DFT results

MACE-MPA-0 (machine-learned potential) gives trigonal AlInBP<sub>3</sub> (No. 156) (remark: without LO-TO splitting) a highest optical phonon frequency at Γ of 569 1/cm.
r2SCAN+D3(BJ) predicts that BaZnAsI (R-3m) has a theoretical band-gap energy of 0.6 eV.
rVV10 gives tetragonal selenium dioxide (No. 135) (+1.5% [110]/[001] shear strain) a strain energy of 0.028 meV per atom and a shear stress of 0.043 GPa.
PET-OMat-S+D3(BJ) (machine-learned potential) gives β-beryllium oxide ((100) in-plane biaxial strain of +2.4%, no out-of-plane cell relaxation) a strain energy of 12.37 meV per atom and a direction-averaged in-plane stress σ<sub>ip</sub> (positive for tension) of 11.04 GPa.
DFT-HSE06 gives cubic ZnNiRuZr (No. 216) a Poisson's ratio (Hill) of 0.319, a v<sub>L</sub> (polycrystal) of 5.498 km/s, an aggregate shear-wave velocity V<sub>S</sub> of 2.836 km/s and a Debye temperature from elastic constants of 386.5 K.
DFT-r2SCAN gives tetragonal MgLi<sub>2</sub>GeTe<sub>4</sub> (No. 82) (-1% biaxial strain parallel to (001)) a static k value of 8.
SCAN gives rhombohedral Cd<sub>3</sub>BeS<sub>2</sub>Te<sub>2</sub> (No. 160) a m<sub>e</sub>* of 0.13 m₀.
DFT (LDA) predicts that hexagonal InV<sub>4</sub>GeN<sub>2</sub> (No. 187) has a density of electronic states g(E) within roughly 0.2 eV on either side of the Fermi level of 0.839 states/eV per atom.
MACE-MPA-0+D3(BJ) (machine-learned potential) gives monoclinic MoWSnS<sub>6</sub> (No. 8) a modulus of rigidity (Hill average) of 31.93 GPa, an E<sub>Hill</sub> of 78.82 GPa and a Poisson's ratio (Hill) of 0.234.
DFT-r2SCAN predicts that rhombohedral MgPb<sub>4</sub>S<sub>5</sub> (No. 166) has a cell volume per atom of 25 Å^3/atom.
DFT-PBEsol predicts that hexagonal MgCa<sub>3</sub> (No. 194) has an elastic tensor component C<sub>33</sub> of 48.85 GPa, an elastic tensor component C<sub>44</sub> of 4.27 GPa, a max. Γ phonon freq. (computed cell) of 189.6 1/cm, a ΔE<sub>mix</sub> vs. P63/mmc Mg and P63/mmc Ca of -16.55 meV per atom, a Poisson's ratio (Hill) of 0.348 and a v<sub>L</sub> (polycrystal) of 4.215 km/s.
r2SCAN+D3(BJ) predicts that VSb2 (I4/mcm) (-2% biaxial strain in the (110) plane) has a density of electronic states g(E) within roughly 0.2 eV on either side of the Fermi level of 0.660 states/eV per atom, a strain energy of 12.83 meV per atom and a direction-averaged in-plane stress σ<sub>ip</sub> (positive for tension) of -5.463 GPa.
DFT-HSE06 predicts that Tl2Te5 (I4/m) has a theoretical direct band gap of 0.749 eV.
DFT-HSE06 gives rhombohedral Cd<sub>5</sub>S<sub>4</sub>Se (No. 160) (at p = 6 GPa) (remark: without LO-TO splitting) a highest optical phonon frequency at Γ of 329 1/cm.
DFT-PBEsol gives InGaP2 (P3m1) (-2.25% uniaxial strain along [1-100], other dimensions held) a theoretical direct band gap of 0.635 eV. In experiments on unstrained Ga0.5In0.5P (alloy, F-43m), the band gap is 1.9 eV (298 K, direct, disordered, lattice-matched to GaAs, spectroscopic ellipsometry).
DFT-PBEsol gives tetragonal MnAuRhTa (No. 119) (using the TaRhNiMn cell parameters) a total magnetic moment per atom of 0.0 μB per atom.